DFT results

Formula	Symmetry	Method	Shear modulus G [GPa]	Elastic modulus [GPa]
Zr6Cu16Al7	#225	r²SCAN	85	213
VAl	#65	r²SCAN	82	198
Mg3Ag2	#139	r2SCAN+rVV10	32	81
BaCu2SnS4	P3121	r2SCAN+rVV10	28	74